amorphous SiO2 with 4.1×10¹⁴ OH/cm², bis(ethylcyclopentadienyl)ruthenium adsorbed on a full inhibitor layer of (3-aminopropyl)triethoxysilane (bound by APTES + H* → SiC7H18NO2* + C2H6O; 1.4 per nm²), less one molecule per cell,, 1.45 nm² surface unit cell | transition-state theory on rev-vdW-DF2//r2SCAN+rVV10 (remark: not checked against measurements; one patch of a glass that a learned potential made; the slab has a lower form; with estimated vibrations) | Arrhenius Ea for molecular desorption at 250 °C 0.97 eV | log10 of the rate coefficient for molecular desorption in s⁻¹ at 150 °C 6.7 | log10 of the rate coefficient for molecular desorption in s⁻¹ at 250 °C 8.9 | log10 of the rate coefficient for molecular desorption in s⁻¹ at 350 °C 10.4